Simulation summary

[harmonic transition-state theory on optB88-vdW//rev-vdW-DF2] elementary step Ir(CO)* + * → Ir* + CO* on Ir(100) (remark: the same calculation in rev-vdW-DF2 missed its lab check on barriers): base-10 logarithm of the forward reaction rate constant in s⁻¹ at 200 °C = 7.5, base-10 logarithm of the forward reaction rate constant in s⁻¹ at 300 °C = 8.3, base-10 logarithm of the forward reaction rate constant in s⁻¹ at 400 °C = 9.0, log₁₀(k_−1/s⁻¹), reverse step, per site with θ = 1 for each reacting adsorbate, T = 300 °C = 7.7
[harmonic transition-state theory on r2SCAN+rVV10//rev-vdW-DF2] the reaction (CH3)2NNH2* → CH3N(CH2)NH2* + H* on Rh(111) precovered with 9.9 F per nm², 1.01 nm² cell (remark: the same calculation in rev-vdW-DF2 missed its lab check on clean surfaces' barriers; the slab's lower magnetic state isn't used; may be too fast, as any rise to the separated fragments isn't counted): base-10 logarithm of the forward reaction rate constant in s⁻¹ at 200 °C = 8.9, base-10 logarithm of the forward reaction rate constant in s⁻¹ at 300 °C = 9.5, base-10 logarithm of the forward reaction rate constant in s⁻¹ at 400 °C = 10.0
[harmonic transition-state theory on RPBE//rev-vdW-DF2] elementary step *SiH3CH3 → *SiH2CH3 + *H on the Ni/Si-terminated (010) facet of NiSi in the cell setting with b < a < c (remark: the barrier may be too low, as DFT didn't follow the whole path): base-10 logarithm of the forward reaction rate constant in s⁻¹ at 200 °C = 12.0, base-10 logarithm of the forward reaction rate constant in s⁻¹ at 300 °C = 12.2, base-10 logarithm of the forward reaction rate constant in s⁻¹ at 400 °C = 12.4, log10 of the reactive sticking coefficient at 300 °C = -3.0
[harmonic transition-state theory on optB88-vdW//rev-vdW-DF2] reaction Ru(PhEt)(chd)* → Ru(cyclo[C(CH2CH2)CHCHCHCHCH])(chd)* + H* on Ru(10-15) precovered with 5.9 NH per nm², 1.69 nm² cell, PhEt: ethylbenzene, chd: 1,3-cyclohexadiene (remark: the same calculation in rev-vdW-DF2 missed its lab check on clean surfaces' barriers; a bond is so stretched that an adsorbate may be little more than its pieces; the layer rearranges into a higher form than its reference, and a lower one may exist; an adsorbate's ring lies on the surface, and has nearly left its metal; it may split as it lands; the search may have missed a lower arrangement of the layer; may be too fast, as any rise to the separated fragments isn't counted): base-10 logarithm of the forward reaction rate constant in s⁻¹ at 200 °C = 2.8, base-10 logarithm of the forward reaction rate constant in s⁻¹ at 300 °C = 4.5, base-10 logarithm of the forward reaction rate constant in s⁻¹ at 400 °C = 5.6
[harmonic transition-state theory on r2SCAN+rVV10//rev-vdW-DF2] reaction MoHCp(CO)3* + O* → MoH(CO)3* + cyclo[CH(O)CHCHCHCH]* on Mo(110) precovered with 11.4 O per nm², 1.75 nm² surface supercell (remark: the same calculation in rev-vdW-DF2 missed its lab check on clean surfaces' barriers; a bond is so stretched that an adsorbate may be little more than its pieces; it may split as it lands; the layer rearranges into a lower form than its reference; the layer has a lower arrangement that the search missed; the barrier may be far too high, as the path may not begin at the reactant's lowest pose; only an estimate, as no saddle converged; may be too fast, as any rise to the separated fragments isn't counted): log10 k_fwd (s⁻¹ per site, unit coverages) at 200 °C = -26.2, log10 k_fwd (s⁻¹ per site, unit coverages) at 300 °C = -19.0, log10 k_fwd (s⁻¹ per site, unit coverages) at 400 °C = -14.0